First-principles data

We ran PBEsol on HSE06 geometries on the iron-hydrogen pair (Fe(Ga)–H(i)) in GaN (charge +1, spin 5/2, about C3v symmetry, nucleus: Ga with 4 N at 1.90 to 2.01 Å and 1 Fe at 2.65 Å, 2.65 Å from the atom with the most spin, mean of 3 alike) (remark: the sign means little, as η is near 1) and found that its ⁶⁹Ga quadrupolar coupling constant C_Q is -23.9 MHz.